Crystal & Symmetry & System & Functional & 4ph share of the total scattering rate of heat-carrying phonons in a PBEsol phonon BTE calculation at 300 K [%] & Phonon mean free path at 50% cumulative lattice thermal conductivity at 300 K (BTE, PBEsol) [nm] \\
\hline
pseudobrookite ferric titanate & - & temperature: 300, grain: 50 & PBEsol & 9.9 & 58.1 \\
Hf6ON & R-3 & temperature: 300, grain: 20 & PBEsol & 6.5 & 40.2 \\
HgSnAs2 & I-42d & temperature: 300 & PBEsol & 37.8 & 32.5 \\
Ca4Al6O12Te & I-43m & temperature: 300 & PBEsol & 18.1 & 4.8 \\
Sc7Ru2Te2 & Imm2 & temperature: 300 & PBEsol & 6.4 & 36.4 \\
MgVO3 & Cmcm & temperature: 300 & PBEsol & 24.2 & 54.1 \\
MnO2 (manganese dioxide) & I4/m & temperature: 300 & PBEsol & 2.6 & 154.4 \\
Ni2GeO4 & Fd-3m & temperature: 300, grain: 50 & PBEsol & 3.3 & 150.4 \\